DFT results

Q: What does r²SCAN on r²SCAN+rVV10 geometries give for a C atom (bonded to 3 H and C; one of 3 alike) of intact adsorbed dicobalt hexacarbonyl tert-butylacetylene on bare, unpassivated (-111) surface of the monoclinic polymorph of HfO2 (coverage 0.76 × 10¹⁴ cm⁻²) (remark: at best metastable, as a reacted form is lower)?
A: The Bader charge of C (ground state) is -0.02 e, the Bader charge of C (with the core hole, counting its charge) is -1.08 e, the adsorbate's gain of Bader electrons with the core hole (which overstates the charge transfer) is 0.12 and the range of the initial-state C 1s shifts over the like atoms (highest less lowest) is 0.21 eV.

Task: estimate the r²SCAN ΔSCF on r²SCAN+rVV10 geometries result for an N atom (bonded to 2 C and Zr, and to Si of the surface; one of 2 alike) of intact adsorbed Zr(NMe2)4 on amorphous SiO2 after drying, with 1.4 free OH/nm² and exposed, strained Si centers (coverage 0.69 × 10¹⁴ cm⁻²) (remark: its lab check passed, but had no case like this; one small patch, and a learned potential made the glass; the surface is metastable, as it has a lower form).
Answer: core-level N 1s binding energy (from the vacuum level of the adsorbate-free surface, calibrated to one measured line) 404.99 eV